Computed values

Hf2BBi in P63/mmc
functional: r2SCAN+rVV10
energy of formation: -0.59 eV per atom

RbAgRh₂S₄ in P3̄m1
functional: HSE06
energy of formation: -0.73 eV per atom